First-principles data

1. amorphous InGaZnO4 quenched at 270 K/ps, O atom (bonded to 2 In and 1 Zn; 3.68 Å from the defect) at interstitial H (charge +1; as a hydroxyl; nearest metals Ga at 2.4 Å, In at 2.6 Å, In at 2.8 Å, Zn at 2.9 Å and Ga at 3.1 Å): HSE06 on r²SCAN geometries (remark: such values missed their lab check; a learned potential made the glass) oxygen-17 quadrupolar coupling C_Q 5.65 MHz